compound	symmetry	theory	E_form [eV atom⁻¹]
AgIn2SbTe2	I-4m2	LAK	-0.40